InGaNSb (space group Pmn21), (100) surface, 7.6 Å film
functional: DFT-LDA
remark: doubtful: it includes the strain energy of another functional's geometry
surface formation energy: 0.5 J/m2

M-YTaO4(110) (space group No. 15), film thickness 9.5 Å
functional: OFR2
remark: doubtful: it includes the strain energy of another functional's geometry
surface formation energy: 1.2 J/m2

Mg6Ga2N(111) (space group No. 225), film thickness 5.0 Å
functional: r2SCAN+D3(BJ)+SOC
remark: doubtful: it includes the strain energy of another functional's geometry
surface formation energy: 0.9 J/m2

SrCa4S5(100) (space group No. 12), film thickness 17.5 Å
functional: GGA-PBEsol
surface formation energy: 1.3 J/m2

CaNiCN (space group P4/nmm), (100) surface, 10.3 Å film
functional: MACE-MPA-0 (machine-learned potential)
surface formation energy: 1.1 J/m2

Sc2TiZn6(10-10) (space group No. 191), film thickness 12.8 Å
functional: PET-OMat-S (machine-learned potential)
surface formation energy: 1.3 J/m2

Ti4CuAl3(11-20) (space group No. 160), film thickness 4.3 Å
functional: GGA-PBEsol
surface formation energy: 1.7 J/m2

W5RuPt4(110) (space group No. 123), film thickness 7.7 Å
functional: r²SCAN
surface formation energy: 2.9 J/m2

TlAlMo2O8(10-10) (space group No. 164), film thickness 4.8 Å
functional: GGA-PBEsol
surface formation energy: 1.9 J/m2

HfTiSi4(100) (space group No. 51), film thickness 9.0 Å
functional: r²SCAN
surface formation energy: 1.6 J/m2

TaNbMoP3(010) (space group No. 8), film thickness 9.8 Å
functional: AM05
remark: doubtful: it includes the strain energy of another functional's geometry
surface formation energy: 2.7 J/m2

La2PtAl6Si4(10-11) (space group No. 166), film thickness 10.8 Å
functional: mBEEF
remark: doubtful: it includes the strain energy of another functional's geometry
surface formation energy: 1.2 J/m2